Crystal  Space group  Method  Remark  Result
Al5P3AsSb  R3m  r2SCAN  -  cell volume per atom 22.6 Å^3/atom
SnGeMnTe4  Cm  r²SCAN+rVV10  doubtful: it includes the strain energy of another functional's geometry  enthalpy of formation -0.22 eV atom⁻¹
Y3PdAg2  P-3m1  HSE12s  without LO-TO splitting  maximum zone-center phonon frequency (no LO-TO splitting) 153 cm-1
BiGaO3  R-3  HSE06+D3(BJ)  -  lowest ω_opt(Γ) (< 0 if imaginary) 107.1 cm-1